Calculated properties

[r2SCAN] Ca₅O₄S (R-3m): incompressibility = 100 GPa
[r2SCAN] Co₃NaO₆ (Cmcm): incompressibility = 79 GPa
[r2SCAN+rVV10] Ca₃F₃N (Pm-3m): incompressibility = 84 GPa
[r2SCAN+rVV10] Cr2Ge3O12 (C2/c): incompressibility = 101 GPa
[r2SCAN] As₂LuNi₄ (P4₂/mnm): incompressibility = 166 GPa
[r2SCAN+rVV10] NaTaN2 (Pna21): incompressibility = 73 GPa
[r2SCAN+rVV10] mercury indium selenide (HgIn₂Se₄) (I-4): incompressibility = 34 GPa
[r2SCAN+rVV10] KNa₂Sb (Fm-3m): incompressibility = 22 GPa
[r2SCAN] plumbic oxide (PbO₂) (Pbcn): incompressibility = 124 GPa; vs expt.: PbO2 (rutile type, P42/mnm): bulk modulus 175 GPa
[r2SCAN] La₂O₃Te₂U (P4/nmm): incompressibility = 78 GPa
[r2SCAN] ordered Mg₀.₅Zn₀.₅Pd (I4/mmm): incompressibility = 131 GPa
[r2SCAN] O₆Ru₂Sr (P-31m): incompressibility = 104 GPa
[r2SCAN] IO₄PPb₂ (P2₁/c): incompressibility = 28 GPa
[r2SCAN] Cs₂HfS₄SeZn₂ (C2/c): incompressibility = 31 GPa
[r2SCAN] hafnium molybdate (HfMo₂O₈) (R-3): incompressibility = 13 GPa
[r2SCAN+U] KNi₃O₆Sb (C2/m): incompressibility = 112 GPa
[r2SCAN+rVV10] cadmium hydroxide chloride (Cd(OH)Cl) (R-3m): incompressibility = 32 GPa
[r2SCAN+D4] O₁₂STe₂W (P-1): incompressibility = 47 GPa
[PBEsol] AlBMgO₅Zn (Pbam): incompressibility = 177 GPa
[r2SCAN] Bi₆Co₅Zr₆ (P-4m2): incompressibility = 120 GPa
[r2SCAN] Co₂MgY₂ (Immm): incompressibility = 64 GPa
[r2SCAN] As₃CuLi₂MgNi₂ (Amm2): incompressibility = 95 GPa
[PBEsol] KHf2N3 (I4/mmm): incompressibility = 159 GPa
[r2SCAN+rVV10] CLaO₇Re (Iba2): incompressibility = 44 GPa
[r2SCAN] Gd₃O₆Y (R-3): incompressibility = 142 GPa
[r2SCAN] La₃Ni (Pnma): incompressibility = 24 GPa
[r2SCAN] Co10GaB3 (Fm-3m): incompressibility = 228 GPa
[r2SCAN+U] MgMoO3 (P-1): incompressibility = 161 GPa
[r2SCAN] AuN₄ScW₂ (R-3m): incompressibility = 278 GPa
[r2SCAN] FeMn₃Nb₄ (Im-3m): incompressibility = 221 GPa
[r2SCAN] Ti2Ru3Sb (P-3m1): incompressibility = 212 GPa
[r2SCAN] TiTaMo4 (Cmmm): incompressibility = 229 GPa